crystal & symmetry & functional & WF [eV] \\
\hline
Ca2MgIr2 (001) & No. 71 & r2SCAN & 2.01 \\